First-principles data

* manganese vanadium oxide Mn3VO4 (space group Pm-3m, #221): r2SCAN+U energy of formation -2.00 eV/atom
* 2H-WS2 (space group P63/mmc): r2SCAN+rVV10 density 7.58 g/cm³, cohesive energy 5.77 eV/atom; vs measured: density 7.5 g/cm³ (hexagonal, 298 K), cohesive energy 5.78 eV per atom